Calculated properties

Compound & Space group & Functional & Remark & Excess enthalpy over a mechanical mixture of R3 TiNb5Ge3 and R3 TiTa5Ge3 [meV atom⁻¹] \\
\hline
TiTa2Nb3Ge3 (titanium tantalum niobium germanide) & R3, No. 146 & DFT (PBEsol) & doubtful: the cell and its end members may not have kept one structure & -3.038 \\